According to one-shot HSE06 on r2SCAN+rVV10 orbitals and geometries, an unsupported 6-cation-layer (010) slab cleaved from ferroelectric o-ZrO₂ (Pca21) (polar axis [001], bare (2×1) slab, 2 Y on Zr sites and 1 oxygen vacancy per 54 Å², dopants in the 2nd cation layer) (remark: not checked against measurements; the doped film is only metastable) has a dissolution energy of bixbyite Y₂O₃ with displaced host cations forming monoclinic ZrO₂ of -0.002 eV per Y.